DFT results

cubic Ir3Ni (#221) by MN15-L (remark: doubtful) -> near-Fermi-level density of states (DOS, window half-width ≈ 0.2 eV) 0.815 states/eV per atom
orthorhombic In5Sn (#65) by r2SCAN -> near-Fermi-level density of states (DOS, window half-width ≈ 0.2 eV) 0.448 states/eV per atom, orientationally averaged unscreened plasma frequency 9.352 eV, ρ × λ (directional average) 8.186 10⁻¹⁶ Ω m²
YScCTe (P-3m1) by PBEsol -> near-Fermi-level density of states (DOS, window half-width ≈ 0.2 eV) 0.262 states/eV per atom, Voigt–Reuss–Hill shear modulus 60.21 GPa, aggregate Young's modulus Y (VRH) 150.5 GPa, elastic constant C11 164.2 GPa, elastic constant C12 54.04 GPa, elastic constant C13 71.47 GPa
Ta5Ni (C2/m) by HSE12s -> near-Fermi-level density of states (DOS, window half-width ≈ 0.2 eV) 0.605 states/eV per atom
cubic K2NbO6Ru (#225) by rev-vdW-DF2+SOC -> near-Fermi-level density of states (DOS, window half-width ≈ 0.2 eV) 0.520 states/eV per atom
tetragonal GaTiZnZr (#119) by HSE06 -> near-Fermi-level density of states (DOS, window half-width ≈ 0.2 eV) 0.624 states/eV per atom, Fermi velocity averaged over the Fermi surface 3.788 10⁵ m/s
Nb3Ir (Pm-3n) by PBEsol -> near-Fermi-level density of states (DOS, window half-width ≈ 0.2 eV) 0.689 states/eV per atom
trigonal SSe3Sn3Te2 (#156) by rev-vdW-DF2 -> near-Fermi-level density of states (DOS, window half-width ≈ 0.2 eV) 0.353 states/eV per atom
cubic AgCaMgY (#216) by PBEsol -> near-Fermi-level density of states (DOS, window half-width ≈ 0.2 eV) 0.740 states/eV per atom, Fermi velocity averaged over the Fermi surface 3.987 10⁵ m/s, Voigt–Reuss–Hill shear modulus 20.60 GPa, aggregate Young's modulus Y (VRH) 53.60 GPa, elastic constant C11 61.22 GPa, elastic constant C12 36.63 GPa
hexagonal CaGePd (#194) by GAM (remark: doubtful: it relaxed to a cell whose proportions differ from the given one's by over 8%) -> near-Fermi-level density of states (DOS, window half-width ≈ 0.2 eV) 0.519 states/eV per atom
cubic CHf3N3Zr (#221), +0.8% biaxial strain in the (110) plane by rMS-RPBEl -> near-Fermi-level density of states (DOS, window half-width ≈ 0.2 eV) 0.275 states/eV per atom
cubic CdNiPbPt (#216) by PBEsol -> near-Fermi-level density of states (DOS, window half-width ≈ 0.2 eV) 0.522 states/eV per atom, Fermi velocity averaged over the Fermi surface 5.696 10⁵ m/s, Voigt–Reuss–Hill shear modulus 12.71 GPa, aggregate Young's modulus Y (VRH) 36.90 GPa, elastic constant C11 131.4 GPa, elastic constant C12 126.1 GPa
orthorhombic As2GaIn3N2 (#38) by vdW-DF-cx -> near-Fermi-level density of states (DOS, window half-width ≈ 0.2 eV) 0.163 states/eV per atom
tetragonal CaGePdSi2 (#107) by mBEEF -> near-Fermi-level density of states (DOS, window half-width ≈ 0.2 eV) 0.293 states/eV per atom
hcp In by LDA+SOC -> near-Fermi-level density of states (DOS, window half-width ≈ 0.2 eV) 0.454 states/eV per atom, Fermi velocity averaged over the Fermi surface 13.52 10⁵ m/s
orthorhombic AsBi4Ga2In3 (#44) by HSE06 -> near-Fermi-level density of states (DOS, window half-width ≈ 0.2 eV) 0.036 states/eV per atom
ScCu4Au (F-43m), on the lattice of ScNi4Au by LDA -> near-Fermi-level density of states (DOS, window half-width ≈ 0.2 eV) 0.528 states/eV per atom
cubic Co2FeGa (#225), +0.8% biaxial strain in the (001) plane by rSCAN -> near-Fermi-level density of states (DOS, window half-width ≈ 0.2 eV) 0.408 states/eV per atom, Fermi velocity averaged over the Fermi surface 4.809 10⁵ m/s, spin polarisation in the vicinity of the Fermi level -9.58 %, maximum local spin moment 2.925 μ_B
cubic AuBe (#198) by PBEsol (remark: doubtful: the k-mesh, or the interpolation on it, may be too coarse) -> near-Fermi-level density of states (DOS, window half-width ≈ 0.2 eV) 0.233 states/eV per atom
Y2SiSe (R-3m) by LDA -> near-Fermi-level density of states (DOS, window half-width ≈ 0.2 eV) 0.247 states/eV per atom, Fermi velocity averaged over the Fermi surface 4.561 10⁵ m/s
cubic InIrLi2 (#216) by HSE06 -> near-Fermi-level density of states (DOS, window half-width ≈ 0.2 eV) 0.267 states/eV per atom, Fermi velocity averaged over the Fermi surface 9.407 10⁵ m/s
orthorhombic Pt2Ta (#63), +1.5% uniaxial strain along [100] by HSE06 -> near-Fermi-level density of states (DOS, window half-width ≈ 0.2 eV) 0.278 states/eV per atom, strain-induced change in total energy 3.927 meV per atom, uniaxial stress (tension positive) 5.263 GPa
hexagonal Co5Ti (#189) by AM05 (remark: doubtful) -> near-Fermi-level density of states (DOS, window half-width ≈ 0.2 eV) 1.147 states/eV per atom, spin polarisation in the vicinity of the Fermi level -46.09 %, maximum local spin moment 1.190 μ_B
tetragonal Au2MgMnN2Ni4 (#139) by HSE03 (remark: not the ground state) -> near-Fermi-level density of states (DOS, window half-width ≈ 0.2 eV) 0.161 states/eV per atom, spin polarisation in the vicinity of the Fermi level -17.47 %, maximum local spin moment 3.487 μ_B
tetragonal AgPdY2 (#123) by PBEsol -> near-Fermi-level density of states (DOS, window half-width ≈ 0.2 eV) 0.779 states/eV per atom
orthorhombic AlCuMg (#74) by r2SCAN+D3(BJ)-ATM -> near-Fermi-level density of states (DOS, window half-width ≈ 0.2 eV) 0.205 states/eV per atom
tetragonal HgPb3Te4 (#123) by vdW-DF -> near-Fermi-level density of states (DOS, window half-width ≈ 0.2 eV) 0.425 states/eV per atom
Ti4Ga3Hg (I4/mmm) by BEEF-vdW -> near-Fermi-level density of states (DOS, window half-width ≈ 0.2 eV) 0.814 states/eV per atom
trigonal CoNi4Pd (#156), +2.4% uniaxial strain along [11-20], other dimensions held by r2SCAN -> near-Fermi-level density of states (DOS, window half-width ≈ 0.2 eV) 1.166 states/eV per atom, spin polarisation in the vicinity of the Fermi level -73.23 %, maximum local spin moment 2.039 μ_B, strain-induced change in total energy 6.865 meV per atom, uniaxial stress (tension positive) 7.673 GPa
Ta4Cr3 (P6/mmm), +2.4% uniaxial strain along [0001] by PBEsol -> near-Fermi-level density of states (DOS, window half-width ≈ 0.2 eV) 0.786 states/eV per atom, strain-induced change in total energy 8.606 meV per atom, uniaxial stress (tension positive) 7.616 GPa
MnAg2 (P4/nmm), on the lattice of TiAg2 by PBEsol -> near-Fermi-level density of states (DOS, window half-width ≈ 0.2 eV) 0.445 states/eV per atom, spin polarisation in the vicinity of the Fermi level -1.43 %, maximum local spin moment 3.397 μ_B
rhombohedral Mo6Nb (#166) by HSE06 -> near-Fermi-level density of states (DOS, window half-width ≈ 0.2 eV) 0.363 states/eV per atom